DFT results

[LAK on r²SCAN geometries] amorphous In-Ga-Zn oxide (In:Ga:Zn = 1:2:1), O atom (bonded to 2 In and 1 Ga at 1.86 to 2.07 Å), defect-free, quenched sample 4 (remark: such values missed their lab check; a learned potential made the glass): ¹⁷O quadrupole coupling C_Q (eQV_zz/h) = 4.65 MHz
[HSE06 on r²SCAN geometries] amorphous In-Ga-Zn oxide (In:Ga:Zn = 4:2:3), O atom (bonded to 1 In, 1 Ga and 1 Zn; 3.47 Å from the defect) at an O vacancy (charge 0; the missing O was bonded to 2 In and 2 Zn; nearest metals In at 2.1 Å, Zn at 2.1 Å, Zn at 2.6 Å, In at 3.2 Å and In at 3.5 Å) (remark: such values missed their lab check; a learned potential made the glass; it may ionize in a larger cell; includes a lasting rearrangement of the glass): ¹⁷O quadrupole coupling C_Q (eQV_zz/h) = 5.01 MHz